DFT results

When C2H4(ads) on NiSi2(111) with Si termination is calculated with detailed balance with unit sticking on optB88-vdW//rev-vdW-DF2 (remark: the same calculation in rev-vdW-DF2 missed its lab check on binding energies), the log10 of the desorption rate constant in s⁻¹ (200 °C) is 5.3, the log10 of the desorption rate constant in s⁻¹ (300 °C) is 7.3 and the log10 of the desorption rate constant in s⁻¹ (400 °C) is 8.7.
When CH3CCC(CH3)O on the Al/Ni-terminated (110) surface of NiAl is calculated with detailed balance with unit sticking on RPBE//rev-vdW-DF2 (remark: the same calculation in rev-vdW-DF2 missed its lab check on binding energies), the log10 of the desorption rate constant in s⁻¹ (200 °C) is 6.9, the log10 of the desorption rate constant in s⁻¹ (300 °C) is 9.1 and the log10 of the desorption rate constant in s⁻¹ (400 °C) is 10.7.